Simulation summary

crystal  space group  method  result
tetragonal YMn4Al7Te16  P-4  hybrid DFT (HSE06)  mean atomic volume 33 Å3/atom
tetragonal Ca3CdO4  I4/mmm  r²SCAN+rVV10  calculated bandgap energy 2.5 eV